DFT results

[HSE06] C12H8CdI2N2 (C2/c, #15): calculated band gap E_g = 3.04 eV
[r²SCAN+rVV10] Fr4AtBr3 (Cmmm, #65): density-of-states mass of conduction electrons = 0.32 mₑ, N_C (300 K) = 4.5e+18 cm⁻³, energy distance from the lowest conduction band to the next = 0.92 eV, valence-band hole effective mass = 3.5 mₑ, m_dh* = 5.1 mₑ, effective DOS N_v (T = 300 K) = 2.9e+20 cm⁻³
[r2SCAN] RuSc3C4 (Immm, #71): elastic modulus c44 = 138 GPa, elastic modulus c55 = 118 GPa, elastic modulus c66 = 136 GPa
[r²SCAN+rVV10] BeAgKBr4 (P2_1/m, #11): average Bader charge of K = 0.86 e, average Bader charge of Ag = 0.55 e, average Bader charge of Be = 1.69 e, average Bader charge of Br = -0.77 e